DFT results

We ran MS1 on Hf2TiSb (P4/mmm, no. 123) and found that its ΔH_f is -0.37 eV/atom.
When NbNi2Al (P4/mmm) is calculated with SevenNet-0 (machine-learned potential), the mean atomic volume is 13.1 A^3/atom.
When Ba2Mg2TeSe3 (Pm) is calculated with DFT (LDA), the ΔH_f is -1.57 eV/atom.
When TaTiWMo (F-43m) is calculated with AM05, the computed E_g is 0.00 eV.
We ran DFT (LDA) on Mg3N2 (P6_3/mmc, no. 194) and found that its lowest ω_opt(Γ) (< 0 if imaginary) is 140.1 cm-1.
We ran HISS on Ti3MoIr2 (Cmmm) (-0.5% biaxial strain in the (001) plane) and found that its DOS near E_F (about ±0.2 eV) is 0.122 states/eV per atom, its E(ε) − E(0) is 1.344 meV/atom and its mean in-plane stress (negative in compression) is -2.864 GPa.
When Mg6HfO8 (Fm-3m) is calculated with DFT-PBEsol, the compression modulus is 131 GPa.
When CsSnFBr2 (P2_1/m, no. 11) is calculated with hybrid DFT (HSE06), the shortest Br–neighbor distance in the first coordination shell is 3.000 angstrom and the maximum first-shell bond length around bromine is 3.021 angstrom.
When BaTiN2 (P4/nmm, no. 129) (same cell size and shape as BaHfN2) is calculated with PBEsol+DMFT, the max. long-lived d moment (PM state) is 0.000 μB and the max. instantaneous d moment is 1.382 μB.
When NbRu5Al4 (P4/mmm, no. 123) is calculated with hybrid DFT (HSE06), the ΔH_f is -0.82 eV/atom.
We ran hybrid DFT (HSE06) on Y3Ru2Cd (P4/mmm, no. 123) (remark: doubtful: it includes the strain energy of another functional's geometry) and found that its ΔH_f is -0.47 eV/atom.
We ran HSEsol on SnSi6C (P-42m, no. 111) (ε_biax = -2.4% in the (001) plane) and found that its computed E_g is 0.00 eV.
When Ni4Au (R-3m, no. 166) is calculated with DFT (r2SCAN), the DOS near E_F (about ±0.2 eV) is 1.131 states/eV per atom, the electron spin polarization in an energy window around E_F is -74.25 % and the maximum local spin moment is 0.852 μB.
We ran hybrid DFT (HSE06) on Ir2NiGa (P4/mmm) and found that its ΔH_f is -0.25 eV/atom.
We ran HSEsol on ZrNbRe2 (P4/mmm, no. 123) (+1.12% [100]/[001] shear strain) and found that its DOS near E_F (about ±0.2 eV) is 0.471 states/eV per atom, its avg. Fermi velocity v_F is 6.326 10⁵ m/s, its E(ε) − E(0) is 0.533 meV/atom and its shear stress σ_s is 0.971 GPa.
We ran DFT (LDA) on Cd2HfO4 (C2/m, no. 12) (ε_biax = +2.25% in the (001) plane) and found that its mean atomic volume is 13.3 A^3/atom.
When FrYSe2 (R-3m) (-0.8% uniaxial strain along [11-20]) is calculated with r²SCAN+SOC, the E(ε) − E(0) is 0.379 meV/atom and the longitudinal stress in uniaxial tension (+) or compression (−) is -0.459 GPa.
When NaBiHf2O6 (R3, no. 146) is calculated with MACE-MPA-0 (machine-learned potential), the lowest ω_opt(Γ) (< 0 if imaginary) is 92.92 cm-1.
When Hf2AlN MAX phase (P63/mmc) is calculated with hybrid DFT (HSE06) (remark: without LO-TO splitting), the maximum zone-center phonon frequency (no LO-TO splitting) is 544 cm-1.
When V6CoPd (Pm-3, no. 200) is calculated with DFT-PBEsol, the Poisson's ratio (Voigt–Reuss–Hill average) is 0.302, the longitudinal wave velocity of the polycrystalline aggregate is 6.832 km/s, the transverse wave speed c_T in a polycrystalline solid is 3.641 km/s and the Debye temperature from elastic constants is 518.3 K.
When Zn2CdO3 (Immm) is calculated with DFT (r2SCAN), the ΔH_f is -0.87 eV/atom.
We ran SevenNet-l3i5+D3(BJ) (machine-learned potential) on SICl (P1, no. 1) (remark: without LO-TO splitting) and found that its maximum zone-center phonon frequency (no LO-TO splitting) is 434 cm-1.
When K2CaCl4 (C2/m, no. 12) (ε_biax = +2% in the (010) plane) is calculated with DFT (LDA), the computed E_g is 4.82 eV.
When Al2TeS2 (Cc) is calculated with DFT (r2SCAN), the ε(0) is 8.6.